{"compound": "hydroxylated h-La2O3(0001) (10.0 OH nm⁻²)", "system": "gain peak (mostly the O-H stretch of weakly hydrogen-bonded OH bonded to three La; the highest in wavenumber of 3 such) in the infrared difference spectrum (after less before, reacting groups only, field normal to the surface, 20 cm-1 line width) of the step O-H* + HfCl4 → O-HfCl3* + HCl, computational cell 1.2 nm² in area", "method": "r²SCAN+rVV10", "remark": "not checked against measurements; one of several forms of this termination; the product may have lower forms", "infrared intensity gained (per cell, as that of one line of the same height) [km/mol]": 12}
{"compound": "rutile SnO2", "space_group": "P42/mnm", "system": "Ag on Sn's site, charge 0, spin 1/2, about C2h symmetry, nucleus: O with 1 Ag at 2.02 Å and 2 Sn at 2.08 Å, 2.02 Å from the atom with the most spin, mean of 2 alike", "method": "HSE06", "isotropic ¹⁷O hyperfine coupling a [MHz]": -19.2, "axial ¹⁷O hyperfine coupling b (A∥ = a + 2b) [MHz]": -5.90, "quadrupole coupling eQVzz/h of ¹⁷O [MHz]": 9.30, "field-gradient asymmetry η": 0.80, "net spin on the atom (in its Voronoi cell) [electrons]": 0.032, "net s spin on the atom (in its PAW sphere) [electrons]": 0.002}
{"compound": "first transition state in the aqueous cleavage of the Si-O bond of Si(OH)3-OB(OH)3⁻ (a cluster model of borosilicate glass) by water (helped by NH3)", "system": "3 further explicit waters, etchant at 1 mol/L, associative path; at this point: Si-O forms and H transfer", "method": "B3LYP-D4/C-PCM", "Si-O distance (bond to the leaving group) [Å]": 1.715, "magnitude of the imaginary frequency [cm-1]": 790, "Si-O distance (forming bond) [Å]": 1.950, "angle between the forming bond and the bond to the leaving group [degrees]": 179}
{"compound": "diamond cubic elemental silicon", "space_group": "No. 227", "system": "pair made of a substitutional Ge dopant and interstitial Cu, spin-polarized, total moment 0 μB at charge state +1 and 1 μB at charge state 0", "method": "HSE06", "remark": "depends on the cell's size; such energies were too low in their lab check", "vertical emission energy if radiative (electron capture at charge +1) [eV]": 0.08, "vertical photoionization energy (electron release from charge 0) [eV]": 0.10, "vertical emission energy if radiative (hole capture at charge 0) [eV]": 1.04, "vertical photoionization energy (hole release from charge +1) [eV]": 1.06}
{"compound": "amorphous In-Ga-Zn oxide (In:Ga:Zn = 3:1:1)", "system": "metal atom (of those within 4 Å) whose 1s level changes most at interstitial H (charge +1)", "method": "LAK ΔSCF on r²SCAN geometries", "remark": "not checked against measurements; a learned potential made the glass; without the cell's charged background, about 0.2 eV higher per unit of positive charge; some sites include a lasting rearrangement of the glass", "core-level Zn 2p binding-energy shift (relative to its element's mean in the defect-free film, mean over 6 sites where that is Zn) [eV]": 0.32, "core-level Zn 2p binding-energy shift (relative to its element's mean in the defect-free film, lowest of 6 sites where that is Zn) [eV]": 0.22, "core-level Zn 2p binding-energy shift (relative to its element's mean in the defect-free film, highest of 6 sites where that is Zn) [eV]": 0.45}
{"compound": "CCHNH* → CCHN* + H* on Co/Si-terminated CoSi2(110)", "method": "harmonic transition-state theory on RPBE//rev-vdW-DF2", "log10 of the forward rate constant in s⁻¹ (200 °C)": 1.2, "log10 of the forward rate constant in s⁻¹ (300 °C)": 3.3, "log10 of the forward rate constant in s⁻¹ (400 °C)": 4.8, "log10 of the backward rate constant in s⁻¹ (300 °C, per site at unit coverages)": 4.1}
{"compound": "oxygen vacancy near the SiO2/Si(001) interface", "system": "0.0 Å into the Si from interface 1, total charge 0, reaction: Si-Si + NH3 → Si-NH2 + H-Si", "method": "r2SCAN", "remark": "one path at one site in one model; the bonds that change differ from those named; may include a change elsewhere in the stack; more than one step, with one saddle converged; not checked against measurements", "energy of the transition state relative to the neutral site alone and NH3 in the gas [eV]": 1.69}
{"compound": "bare Mo(110)", "system": "surface Mo atom (bonded to 10 Mo, and to I of the adsorbate; level with the adsorbate-free surface's top heavy atom; one of 9 alike) beside reacted SiI4 (split into Si (on Mo) and 4 × I (on Mo)), coverage 0.89 per nm²", "method": "r²SCAN ΔSCF on r²SCAN+rVV10 geometries", "remark": "its lab check passed, but had no case like this; other products may be lower", "core-level Mo 3d5/2 binding energy (from the Fermi level, calibrated to one measured line) [eV]": 227.71, "core-level Mo 3d5/2 binding-energy shift (relative to the substrate's own line) [eV]": -0.19, "initial-state part of the Mo 3d5/2 shift (relative to the substrate's own line) [eV]": -0.10, "final-state (screening) part of the Mo 3d5/2 shift (relative to the substrate's own line) [eV]": -0.09}
{"compound": "aluminium arsenide (AlAs)", "space_group": "No. 216", "system": "Si substituting for As at the As core of a 30° Shockley partial, Burgers vector 1/6⟨112⟩, line along ⟨110⟩, glide plane (111), core structure: glide set, with its core atoms paired along the line, one defect per 16.1 Å of line", "method": "HSE06 on r²SCAN geometries", "remark": "the same calculation in r2SCAN missed its lab check in Si; includes the potential of a charged line, which depends on the cell", "binding energy to the dislocation (positive if they attract, charge -1) [eV]": 0.89}
{"compound": "α-Al2O3", "space_group": "R-3c", "system": "Os on Al's site, charge +2, spin 3/2, about C3 symmetry, nucleus: Al with 6 O at 1.84 to 1.98 Å, 3.52 Å from the atom with the most spin, mean of 3 alike", "method": "DD-PBE0 on HSE06 geometries", "remark": "the sign means little, as η is near 1", "quadrupole coupling eQVzz/h of ²⁷Al [MHz]": 2.57}
{"compound": "thermal atomic layer deposition of Mo2N from Mo(C6H6)2 followed by N2H4 on the Mo/N-terminated (001) surface of β-Mo2N", "system": "doses: 10 Pa for 2 s then 100 Pa for 10 s, with 5 s purges", "method": "a mean-field microkinetic model on rev-vdW-DF2 (worse than guessing on published processes)", "remark": "this model missed its lab check; the model lacks some of a nitride's states, so a lack of growth may be false; the model has no sink for the precursor's carbon, so any that stays limits growth; saturation is unsure, as dense layers rebuild the surface; no growth of Mo2N, with solid C favoured; that may be false, as this functional puts deposition too far uphill", "net Mo growth per cycle (400 °C) [atoms/nm²]": 0.00, "net N growth per cycle (400 °C) [atoms/nm²]": 0.00}
{"compound": "uncoated rutile-phase GeO2(110)", "system": "ordered monolayer of the thiol C6H6S (R-SH → RS* + H*, R = phenyl, H* on a surface anion), coverage 4.2 molecules nm⁻², 3 per surface cell", "method": "rev-vdW-DF2", "remark": "not checked against measurements; sensitive to the slab's thickness; not every molecule is bonded to the surface; protons moved, so the layer isn't quite the equation's product", "reaction energy per molecule (from the uncoated surface and the gas, negative if favourable) [eV]": -1.34, "reaction energy per area (from the uncoated surface and the gas, negative if favourable) [eV/nm²]": -5.6}
{"compound": "amorphous Ga-Zn oxide (Ga:Zn = 2:1)", "system": "O atom (bonded to 2 Ga and 1 Zn at 1.82 to 1.98 Å) (the lower in coupling of 2 such), defect-free, quenched sample 8", "method": "HSE06 on r²SCAN geometries", "remark": "such values missed their lab check; a learned potential made the glass", "quadrupole coupling C_Q of ¹⁷O [MHz]": 5.49}
{"compound": "rutile titanium(IV) oxide", "system": "Rh replacing Ti, net spin moment of 2 μB for the +1 charge state and 1 μB for the 0, metastable (not ground-state) structure at +1 and 0", "method": "HISS", "remark": "depends on the cell's size; the host also self-traps holes; such values missed their lab check", "vertical emission energy if radiative (hole capture at charge 0) [eV]": 0.18, "vertical photoionization energy (hole release from charge +1) [eV]": 1.84}
{"compound": "OH-terminated amorphous InGaZnO4 (6.9 OH nm⁻²)", "system": "band of the O-H stretch of OH bonded to Ga (one mode per cell) at the reacting site before the step O-H* + MoO2Cl2 → O-MoO2Cl* + HCl, computational cell 1.2 nm² in area", "method": "rev-vdW-DF2", "remark": "not checked against measurements; one small patch, and a learned potential made the glass", "infrared intensity (per cell, field normal to the surface) [km/mol]": 3.6}
{"compound": "m-zirconium(IV) oxide", "system": "pair made of Ca replacing Zr and Ta replacing Zr, charge 0, spin 1/2, about C1 symmetry, nucleus: Ca with 7 O at 2.25 to 2.41 Å, part of the defect, 2.28 Å from the atom with the most spin", "method": "HSE06", "remark": "this charge is never the stable one", "quadrupole coupling eQVzz/h of ⁴³Ca [MHz]": 1.55, "field-gradient asymmetry η": 0.50, "net spin on the atom (in its Voronoi cell) [electrons]": -0.002, "net s spin on the atom (in its PAW sphere) [electrons]": -0.001, "net d spin on the atom (in its PAW sphere) [electrons]": -0.002}